DFT results

| Compound | Space group | Case | Theory | Remark | Result | experiment |
|---|---|---|---|---|---|---|
| ScSeH | P-6m2 | at the lattice parameters of ScSH | HSE06 | - | computed lowest direct band-gap energy E_dir 1.310 eV | - |
| Ga4CO4 | I-4 | +1.5% uniaxial strain parallel to [110] | B1WC | - | computed lowest direct band-gap energy E_dir 3.333 eV | - |
| SnO2 | Pbca | - | CAM-B3LYP | doubtful: this method may have relaxed the cell to another structure than the given one | computed lowest direct band-gap energy E_dir 5.469 eV | SnO2 (P42/mnm): band gap 3.6 eV (n-type) |
| Al5As2Sb3 | I-4m2 | +2% (001) biaxial strain, out-of-plane dimension fixed | PBEsol+D3 | - | computed lowest direct band-gap energy E_dir 0.748 eV | - |
| BaSnTeO6 | P-6c2 | - | GW (G₀W₀@HSE06) | - | computed lowest direct band-gap energy E_dir 5.892 eV | - |
| Ga2AlBP4 | R3m | - | HSE06 | - | computed lowest direct band-gap energy E_dir 1.663 eV | - |
| GaAl4N5 | Imm2 | +1% uniaxial strain parallel to [100] | r²SCAN | - | computed lowest direct band-gap energy E_dir 3.793 eV | - |
| InAl3Sb2P2 | P3m1 | - | HSE06 | - | computed lowest direct band-gap energy E_dir 0.822 eV | - |
| NaTlSe2 | R-3m | - | N12-SX | - | computed lowest direct band-gap energy E_dir 0.948 eV | - |
| RbCsI2S6 | Pm | - | PBE0 | - | computed lowest direct band-gap energy E_dir 2.764 eV | - |
| Cd3In2GaAs3S3 | Cm | - | HSE06 | - | computed lowest direct band-gap energy E_dir 1.035 eV; orientationally averaged effective hole mass (harmonic average) 0.153 mₑ | - |
| FrYTe2 | P63/mmc | - | HISS | - | computed lowest direct band-gap energy E_dir 2.806 eV | - |
| In4Se3S | Cm | - | rVV10 | doubtful: the gap is so narrow that the bands may be crossed or inverted | computed lowest direct band-gap energy E_dir 0.178 eV | - |
| KSrRhF6 | P312 | +1.5% equibiaxial strain in (11-20) | HSE06 | - | computed lowest direct band-gap energy E_dir 4.523 eV | - |
| Ge7Si3 | R3m | +0.8% biaxial strain in the (11-20) plane | HSE06 | - | computed lowest direct band-gap energy E_dir 1.169 eV; strain-induced change in total energy 1.642 meV/atom; average in-plane normal stress (+ tensile, − compressive) 1.475 GPa | - |
| Ge2S3Se | Pm | at the lattice parameters of Hf2S3Se | HSE06 | - | computed lowest direct band-gap energy E_dir 1.151 eV | - |